Computed values

| Crystal | Symmetry | System | Theory | Remark | ΔE_f [eV atom⁻¹] |
|---|---|---|---|---|---|
| In2AsSb | C2/m | - | PET-OMAD-S (machine-learned potential) | - | -0.03 |
| GeIn2O7Sn | Cm, #8 | - | HSE06 | - | -1.66 |
| BiSbSc2Se6 | Cm, #8 | - | LDA | - | -1.00 |
| GaGe2Pd8 | Immm, #71 | - | optB88-vdW | doubtful: it includes the strain energy of another functional's geometry | -0.42 |
| IrMgNa2O4 | P2/m, #10 | - | MS-B86bl | doubtful: it includes the strain energy of another functional's geometry | -1.45 |
| ordered CdS0.6Te0.4 | Imm2, #44 | - | r²SCAN | - | -0.69 |
| CdHf3Mg2N6 | P31m, #157 | - | SevenNet-l3i5 (machine-learned potential) | - | -1.22 |
| Ti5NbTa2C6 | Amm2 | - | PET-OMAD-S (machine-learned potential) | - | -0.81 |
| Ca6SiGeO2 | Fm-3m | - | MS2 | - | -1.53 |
| Al4CoGe2Sc2 | I4/mmm, #139 | - | LDA | doubtful: it includes the strain energy of another functional's geometry | -0.67 |
| BiFeO6Pb2 | C2/m, #12 | - | PBEsol | not the ground state | -1.14 |
| Cu6TiY | Pmm2, #25 | - | WC | doubtful: it includes the strain energy of another functional's geometry | -0.10 |
| AlGaInN4Sc | Pm, #6 | - | PBEsol | - | -0.89 |
| In7Te10 | R32, #155 | - | MACE-MPA-0 (machine-learned potential) | - | -0.36 |
| CoZn4Zr | Pmma, #51 | - | r2SCAN+rVV10 | - | -0.19 |
| Ga6Mn5 | Immm, #71 | - | PBEsol | - | -0.10 |
| SrIn2I4 | C2/m | - | mBEEF | doubtful: it includes the strain energy of another functional's geometry | -1.18 |
| Al16Rh7Ti6 | Fm-3m, #225 | - | LDA | doubtful: it includes the strain energy of another functional's geometry | -0.74 |
| Ag2CsF6K | I422, #97 | - | SevenNet-l3i5 (machine-learned potential) | doubtful | -1.91 |
| Sr2ScO3F | P4/nmm | - | PBEsol | - | -3.35 |
| GeSbSe3 | R-3 | - | rev-vdW-DF2 | - | -0.25 |
| AgCa2 | P-62m, #189 | - | r²SCAN | - | -0.22 |
| Nb7Rh6 | R-3m, #166 | - | SevenNet-0 (machine-learned potential) | - | -0.35 |
| AlCuSeTe | Cc, #9 | - | MS0 | - | -0.52 |
| Ga4ScTi2 | I4/mmm, #139 | - | BEEF-vdW | doubtful: it includes the strain energy of another functional's geometry | -0.48 |
| Br4KOOs | C2/m, #12 | two-dimensional structure, 1-layer-thick film | vdW-DF-cx | - | -1.06 |
| BiS6Sb3 | P2_1/m, #11 | - | PBEsol | - | -0.32 |
| InZnZr2 | Pmmm, #47 | - | WC | - | -0.30 |
| AsPSTe2 | C2/m, #12 | - | LDA | - | -0.03 |
| Al2Cu2Zn | Pmmn, #59 | - | TM | doubtful: it includes the strain energy of another functional's geometry | -0.10 |
| AsGaInSb | P3m1, #156 | - | r²SCAN | doubtful: it includes the strain energy of another functional's geometry | -0.31 |
| Zr3TaSe8 | C2/m | - | r2SCAN+D3(BJ) | - | -1.39 |